Computed values

GaPd14Mn (space group P4/mmm, tetragonal), Va_Pd[0] defect (site 5 of 5), 32-atom cell
functional: PBEsol
DOS within ~0.4 eV of E_F: 1.177 states/eV per atom
spin polarization P close to the Fermi level: 4.90 %
largest local magnetic moment (spin contribution): 3.925 μB

YNiAl5 (space group P4/mmm), Hf substituting for Y, 1 in 4
functional: optB86b-vdW
DOS within ~0.4 eV of E_F: 0.333 states/eV per atom

Co9Ag7 (space group P3m1)
functional: PBEsol
DOS within ~0.4 eV of E_F: 0.850 states/eV per atom
spin polarization P close to the Fermi level: -60.32 %
largest local magnetic moment (spin contribution): 1.807 μB

FeLa2MgSe5S (space group P1, triclinic)
functional: PBEsol
DOS within ~0.4 eV of E_F: 0.503 states/eV per atom
spin polarization P close to the Fermi level: -58.99 %
largest local magnetic moment (spin contribution): 1.322 μB
mixing energy relative to MgLa2FeS6 and MgLa2FeSe6 in the R-3 structure: -0.272 meV per atom

RuNi3Co2 (space group P4/mmm, tetragonal)
functional: LDA
DOS within ~0.4 eV of E_F: 1.330 states/eV per atom
spin polarization P close to the Fermi level: -45.97 %
largest local magnetic moment (spin contribution): 1.747 μB

Zr4C3O (space group Cmmm, orthorhombic)
functional: r²SCAN
DOS within ~0.4 eV of E_F: 0.246 states/eV per atom
Hill shear modulus: 163.9 GPa
isotropic Young's modulus in the Voigt–Reuss–Hill (VRH) scheme: 396.1 GPa
ν (Hill average): 0.209
aggregate compressional wave velocity V_P: 8.124 km s⁻¹
aggregate shear-wave velocity V_S: 4.930 km s⁻¹

rock-salt indium monoselenide
functional: PBEsol
DOS within ~0.4 eV of E_F: 0.432 states/eV per atom

ScSrSb (space group P4/nmm, tetragonal), Sc_Sb[0] defect, 24-atom cell
functional: MS-B86bl
DOS within ~0.4 eV of E_F: 1.082 states/eV per atom

GaZnCu6 (space group P-6m2, hexagonal), Pd_Cu defect (site 1 of 2), 1 in 18
functional: PBEsol
DOS within ~0.4 eV of E_F: 0.288 states/eV per atom

FeNi3 (space group Cm, monoclinic)
functional: r2SCAN+rVV10
DOS within ~0.4 eV of E_F: 0.861 states/eV per atom
spin polarization P close to the Fermi level: -66.96 %
largest local magnetic moment (spin contribution): 3.052 μB
observed: FeNi3 (phase not stated): ordered moment = 2.97 μB (for Fe, ordered alloy, order about 0.9 assumed, neutron diffraction)

RuTa11 (space group C2/m, monoclinic), O_i[0] defect, 24-atom cell
functional: PBEsol
DOS within ~0.4 eV of E_F: 0.861 states/eV per atom

AlInZr6 (space group Pm-3, cubic)
functional: r²SCAN
DOS within ~0.4 eV of E_F: 1.070 states/eV per atom

Ru2BiScO6 (space group R3, rhombohedral), O_i[0] defect, 30-atom cell
functional: LDA
remark: doubtful: the average over energy may be far from the value at the Fermi level itself, and can even change the other way
DOS within ~0.4 eV of E_F: 0.624 states/eV per atom

1T-platinum diselenide (space group P-3m1, trigonal), Au_Pt defect, 1 in 9
functional: r2SCAN+rVV10
DOS within ~0.4 eV of E_F: 0.293 states/eV per atom

Ga4Ni3RuY2 (space group P-4m2, tetragonal), Zn_Ga defect (site 2 of 3), 1 in 16
functional: PBEsol
DOS within ~0.4 eV of E_F: 0.614 states/eV per atom

Ir2Si (space group Pnma, orthorhombic), Ga_Si defect, 1 in 8
functional: r²SCAN
DOS within ~0.4 eV of E_F: 0.438 states/eV per atom

Nb2Te (space group C2/m, monoclinic)
functional: HSEsol
DOS within ~0.4 eV of E_F: 0.444 states/eV per atom

CuAgYCa (space group F-43m, cubic), Ag_Ca[0] defect, 32-atom cell
functional: PBEsol
DOS within ~0.4 eV of E_F: 0.701 states/eV per atom

Ta3FeS6 (space group P6322), Ru substituting for Fe, 1 in 4
functional: r²SCAN
DOS within ~0.4 eV of E_F: 0.392 states/eV per atom
spin polarization P close to the Fermi level: -32.70 %
total spin magnetic moment of the cell: 11.59 μB
largest local magnetic moment (spin contribution): 3.381 μB

HfZrTa2Te8 (space group P-3m1)
functional: rVV10
DOS within ~0.4 eV of E_F: 0.503 states/eV per atom

Mo7V (space group R-3m, rhombohedral), neutral vanadium-on-molybdenum antisite (site 2 of 3), 32-atom cell
functional: vdW-DF2
DOS within ~0.4 eV of E_F: 0.592 states/eV per atom

TaHf2TiSe8 (space group P2/m, monoclinic), Cl_Se defect (site 2 of 4), 1 in 16
functional: rVV10
remark: doubtful: a reported test of magnetic order or of stability may not show what is said of it
DOS within ~0.4 eV of E_F: 0.367 states/eV per atom

Pt16Sn2W9 (space group Immm, orthorhombic), close pair
functional: PBEsol
DOS within ~0.4 eV of E_F: 0.538 states/eV per atom

SnIr (space group P-3m1, trigonal)
functional: r2SCAN+D3(BJ)+SOC
DOS within ~0.4 eV of E_F: 0.447 states/eV per atom

CoAgAl2 (space group Fm-3m)
functional: r²SCAN
DOS within ~0.4 eV of E_F: 0.566 states/eV per atom

Rh2PtNi (space group P4/mmm), Al substituting for Ni, 1 in 8
functional: r²SCAN
DOS within ~0.4 eV of E_F: 1.127 states/eV per atom
spin polarization P close to the Fermi level: -32.01 %
total spin magnetic moment of the cell: 14.91 μB
largest local magnetic moment (spin contribution): 0.998 μB

PdPt23Te12 (space group Cm)
functional: optB88-vdW
DOS within ~0.4 eV of E_F: 0.460 states/eV per atom

Zn2IrY3Mg3 (space group P31m, trigonal)
functional: r2SCAN+SOC
DOS within ~0.4 eV of E_F: 0.890 states/eV per atom

Co2VTa3 (space group Fmm2, orthorhombic)
functional: PBEsol
DOS within ~0.4 eV of E_F: 1.006 states/eV per atom
maximum phonon frequency at Γ (simulation cell): 345.4 cm⁻¹
mixing energy relative to Ta2Co and V2Co in the I4/mcm structure: 30.73 meV per atom

TiWSi3C5 (space group P3m1, trigonal)
functional: LAK
remark: doubtful: the cell's symmetry or starting geometry may have kept it from a lower structure
DOS within ~0.4 eV of E_F: 0.278 states/eV per atom

TiNbWAl9 (space group Cm), neutral Al vacancy (next to 8 Al, 1 Nb and 3 Ti), 36-atom cell
functional: r²SCAN
DOS within ~0.4 eV of E_F: 0.309 states/eV per atom

CrFe4Rh (space group F-43m), neutral Rh vacancy, 24-atom cell
functional: BLYP
remark: doubtful
DOS within ~0.4 eV of E_F: 1.055 states/eV per atom
spin polarization P close to the Fermi level: -6.52 %
total spin magnetic moment of the cell: 23.29 μB
largest local magnetic moment (spin contribution): 3.014 μB